Crystal  Symmetry  Case  Method  Remark  Result
the aqueous reaction HOCl + SiH2(OH)(SbH2) → HCl + SiH2(OH)(OSbH2)  -  undissociated molecules at 1 mol/L in pure water, no explicit solvent  r2SCAN-D4/SMD//B3LYP-D4  checked against only a few measurements  free energy of reaction ΔGr (T = 25 °C) -332.7 kJ mol⁻¹
substitutional Cl at the Σ5(210)[001] symmetric tilt grain boundary in fcc Cu  -  one Cl atom per 0.14 nm² of boundary, pulled along its normal at 0 K with the lateral lattice held, 30-site bicrystal 3.6 Å across at its narrowest with boundaries 12 Å apart  DFT-PBEsol  not checked against measurements; a rearranged structure's, as it gave way in part first, so it may depend much on the loading steps; usually a few % past an instability  ideal tensile strength σ_max (peak normal stress) 15.0 GPa
the reaction HCOOH* → COOH* + H* on Ru(10-15) precovered with 1.8 acac per nm²  -  1.69 nm² cell, acac: acetylacetonate  r2SCAN+rVV10//rev-vdW-DF2  the same calculation in rev-vdW-DF2 missed its lab check on clean surfaces' barriers; any barrier to entering the layer is left out; the saddle is mainly another motion than the bond's breaking  transition-state energy referenced to the vapour-phase reactant -1.61 eV
transition state for diffusion of B into the Si-terminated C49-TiSi2(021) surface  -  axes a < c < b, 1.2 B atoms/nm², between its most stable site on the surface and that up to 2.37 Å deep  rev-vdW-DF2  the real surface would probably be partly covered by its own adatoms; the saddle leads to a state with a displaced host atom  greatest distance moved by a host atom 1.02 Å; energy cost of distorting the host lattice 1.14 eV
zinc-blende ZnS  F-43m, #216  Na–vacancy defect pair (Na_Zn–V_Zn), in its lowest form at each charge  DFT-r2SCAN  not checked against measurements  relaxation volume for q = -1, EF at the VBM 3.1 Å^3; relaxation volume in charge state -1 with the Fermi level at the conduction band minimum -6.3 Å^3; lower bound over defect orientations of the formation energy change per unit tensile biaxial strain in the (001) plane, charge -1, Fermi level at VBM -62 meV/%; max. slope of formation energy vs. (001) biaxial tensile strain across orientational variants of the defect, q = -1, EF = VBM 87 meV/%; lowest slope of formation energy vs. tensile strain among defect orientations, uniaxial stress along [110], charge -1, Fermi level at the valence band maximum -41 meV/%; formation energy change per unit tensile strain under [110] uniaxial stress, highest value over orientations, q = -1, EF at the valence band maximum 94 meV/%
reaction Ni(acac)2(g) + CH3CH2OH(g) → Ni(s) + 2 Hacac(g) + CH2CHOH(g)  -  Hacac: acetylacetone (enol), acac: acetylacetonate  optB88-vdW//rev-vdW-DF2  this method missed its lab check, putting depositions too far uphill  E_elec(products) − E_elec(reactants) 0.93 eV; Gibbs reaction energy at 200 °C, all gases at 1 bar each -0.09 eV; Gibbs reaction energy at 300 °C, all gases at 1 bar each -0.27 eV; Gibbs reaction energy at 400 °C, all gases at 1 bar each -0.45 eV
antipolar orthorhombic (Pbca) Hf0.5Zr0.5O2 with Ce on 12.5% of the cation sites  -  clamped to the polar phase's (111) plane at 0% biaxial strain, in its own lowest orientation, one quasi-random Hf14Zr14Ce4O64 cell  r2SCAN+rVV10  not checked against measurements  ΔE vs. polar Pca21 film -6.1 meV per formula unit
Al_Si near the interface of the SiO₂-capped polar faces of Al₀.₂₅Ga₀.₇₅N  -  1.9 Å into the amorphous SiO2 from interface 2, the N face, (000-1), of Al0.25Ga0.75N against SiO2, at a site bonded to 1 N + 3 O  DFT-HSE06  one site in one model; this method missed its lab check  a_iso (14N, atom with the most spin, q = 0) 31.2 MHz
aluminium nitride  -  Hf–Mg defect pair (Hf_Al–Mg_Al), charge -1, spin 1/2, about Cs symmetry, nucleus: Hf with 5 N at 2.04 to 2.92 Å, part of the defect and with the most spin  r2SCAN on HSE06 geometries  -  atomic spin population (Voronoi partitioning) 0.302 electrons
orthorhombic silicon carbodiimide nitride  Aea2, #41  Cr interstitial  DFT-HSE06  a lower state may be missing; less sure for a partly filled d or f shell; a charge may not be stable; the carriers may be the host's own; the host's gap may be too narrow; this method missed its lab check  (1-/2-) double acceptor level above the valence band 4.34 eV; (1-/2-) double acceptor level below the conduction band 1.45 eV; (2-/4-) transition level above the valence band 5.66 eV; (2-/4-) transition level below the conduction band 0.12 eV
Ti₅Si₃(0001) slab with Si/Ti termination and a NH₂ adsorbate layer  -  1.44 nm² cell  r2SCAN+rVV10//rev-vdW-DF2  not checked against measurements; run without spin, with rev-vdW-DF2's change with spin added  mean energy of formation per adsorbate from NH₃(g) and H₂(g) at 11.1 per nm² -0.49 eV
Si dangling bond with three Si back-bonds in the near-interface region of Si(001) covered by SiO₂, model 3  -  0.8 Å into the Si from interface 2, total charge 0, reaction: Si• + H2O → Si-OH + H  r2SCAN + transition-state theory with a kT/h prefactor  one path at one site in one model; the bonds that change differ from those named; the released atom ends up bonded, not free; an end point may not be fully relaxed; the reactants have a lower arrangement; not checked against measurements  log10(kf/s⁻¹) with zero-point energy correction at 125 °C 4.6; log10(kf/s⁻¹) with zero-point energy correction at 400 °C 8.3